{"compound": "molybdenum mononitride", "space_group": "P31c", "system": "Hf_{Mo} center (site 1 of 2), 1-in-24 replacement", "method": "r²SCAN", "remark": "doubtful: a reported test of magnetic order or of stability may not show what is said of it", "average distance from the impurity site to the 6 nearest atoms [Å]": 2.191}
{"compound": "MoTa3N2", "space_group": "P3m1", "system": "P_{N} center (next to 6 Ta), 1-in-8 replacement", "method": "r²SCAN", "average distance from the impurity site to the 6 nearest atoms [Å]": 2.323}
{"compound": "RuMo3N4", "space_group": "P-6m2", "system": "Nb_{Mo} center (site 1 of 4), doped with 16.7% niobium", "method": "r²SCAN", "remark": "doubtful: a reported test of magnetic order or of stability may not show what is said of it", "average distance from the impurity site to the 6 nearest atoms [Å]": 2.219}
{"compound": "VTa4C5", "space_group": "I4/mmm", "system": "N_{C} center (next to 6 Ta), 1-in-25 replacement", "method": "r²SCAN", "remark": "doubtful: the cells may differ in a second way, such as a distortion that only some of them made, so their differences needn't come from the stated change", "average distance from the impurity site to the 6 nearest atoms [Å]": 2.290}
{"compound": "B1 indium arsenide", "system": "Si_{As} center, doped with 12.5% silicon", "method": "r²SCAN", "remark": "doubtful: the k-mesh, or the interpolation on it, may be too coarse", "average distance from the impurity site to the 6 nearest atoms [Å]": 2.846}
{"compound": "rutile-type iridium oxide", "system": "Se_{Ir} center, doped with 25% selenium", "method": "r²SCAN", "remark": "doubtful", "average distance from the impurity site to the 6 nearest atoms [Å]": 2.015, "ΔV/V (per-atom volumes) [%]": 1.893}
{"compound": "LuF3", "space_group": "Pm-3m", "system": "Ba substituting for Lu, 1 in 8", "method": "r²SCAN", "average distance from the impurity site to the 6 nearest atoms [Å]": 2.489, "ΔV/V (per-atom volumes) [%]": -3.022}
{"compound": "LiNbO2", "space_group": "P63/mmc", "system": "Br substituting for O, 1 in 16", "method": "r²SCAN", "average distance from the impurity site to the 6 nearest atoms [Å]": 2.990, "ΔV/V (per-atom volumes) [%]": 31.20}
{"compound": "Tl3Cs2Br5", "space_group": "C2/m", "system": "Zn_{Tl} center (6-fold site), 1-in-9 replacement", "method": "r²SCAN", "average distance from the impurity site to the 6 nearest atoms [Å]": 3.007, "ΔV/V (per-atom volumes) [%]": -1.607}
{"compound": "4H(b)-tantalum diselenide", "system": "Ti_{Ta} center (site 2 of 2), 1-in-12 replacement", "method": "rVV10", "average distance from the impurity site to the 6 nearest atoms [Å]": 2.623}
{"compound": "Bi3O5", "space_group": "P-1", "system": "As substituting for Bi (site 1 of 4), 1 in 12", "method": "HSE", "average distance from the impurity site to the 6 nearest atoms [Å]": 1.849, "ΔV/V (per-atom volumes) [%]": -6.368}
{"compound": "Nb2CSe2", "space_group": "P-3m1", "system": "N_{C} center, doped with 11.1% nitrogen", "method": "r2SCAN+D3(BJ)", "remark": "doubtful: the cells may differ in a second way, such as a distortion that only some of them made, so their differences needn't come from the stated change", "average distance from the impurity site to the 6 nearest atoms [Å]": 2.273}
{"compound": "CaPtF6", "space_group": "R-3", "system": "Lu substituting for Ca, 1 in 4", "method": "r²SCAN", "average distance from the impurity site to the 6 nearest atoms [Å]": 2.138, "ΔV/V (per-atom volumes) [%]": 0.696}
{"compound": "Ta2Zn3O8", "space_group": "C2/c", "system": "K_{Ta} center, 1-in-4 replacement", "method": "GGA-PBEsol", "average distance from the impurity site to the 6 nearest atoms [Å]": 2.681, "ΔV/V (per-atom volumes) [%]": 3.349}
{"compound": "Sn5InAu4", "space_group": "C2/m", "system": "Ag_{Au} center (next to 2 In and 4 Sn), 1-in-20 replacement", "method": "GGA-PBEsol", "remark": "doubtful: the result may have an error that comes from the set-up or the analysis", "average distance from the impurity site to the 6 nearest atoms [Å]": 2.831}
{"compound": "Tl2AgNaF6", "space_group": "R3", "system": "Si_{Tl} center (6-fold site), 1-in-6 replacement", "method": "HSE", "average distance from the impurity site to the 6 nearest atoms [Å]": 1.701, "ΔV/V (per-atom volumes) [%]": -2.244}
{"compound": "RbScTl2Cl6", "space_group": "R3", "system": "Ni substituting for Tl (site 1 of 2), 1 in 6", "method": "r²SCAN", "average distance from the impurity site to the 6 nearest atoms [Å]": 3.034, "ΔV/V (per-atom volumes) [%]": -5.016}
{"compound": "SnInBr3", "space_group": "R3c", "system": "Mn_{In} center, 1-in-6 replacement", "method": "GGA-PBEsol", "average distance from the impurity site to the 6 nearest atoms [Å]": 2.675, "ΔV/V (per-atom volumes) [%]": -4.020}
{"compound": "Nb3CoS6", "space_group": "P6322", "system": "Sb_{Nb} center (site 1 of 2), 1-in-12 replacement", "method": "r²SCAN", "average distance from the impurity site to the 6 nearest atoms [Å]": 2.668, "ΔV/V (per-atom volumes) [%]": 2.640}
{"compound": "In2ScRbCl6", "space_group": "R3", "system": "Zn_{In} center (site 2 of 2), 1-in-6 replacement", "method": "GGA-PBEsol", "average distance from the impurity site to the 6 nearest atoms [Å]": 2.915, "ΔV/V (per-atom volumes) [%]": -5.206}
{"compound": "InCaGe", "space_group": "P63/mmc", "system": "Ta_{Ca} center (next to 6 Ge), 1-in-12 replacement", "method": "r²SCAN", "average distance from the impurity site to the 6 nearest atoms [Å]": 2.760, "ΔV/V (per-atom volumes) [%]": -0.503}
{"compound": "ScBi3O6", "space_group": "P21/c", "system": "Hf substituting for Bi (6-fold site), 1 in 12", "method": "HSE", "average distance from the impurity site to the 6 nearest atoms [Å]": 2.126, "ΔV/V (per-atom volumes) [%]": 1.109}
{"compound": "Mo5V3N8", "space_group": "P-6m2", "system": "In_{Mo} center (site 1 of 3), doped with 20% indium", "method": "r²SCAN", "average distance from the impurity site to the 6 nearest atoms [Å]": 2.662, "ΔV/V (per-atom volumes) [%]": 7.772}
{"compound": "PtBa2LiO6", "space_group": "Fm-3m", "system": "Pd_{Pt} center, 1-in-4 replacement", "method": "r²SCAN", "remark": "doubtful: two programs disagree under PBEsol", "average distance from the impurity site to the 6 nearest atoms [Å]": 1.961}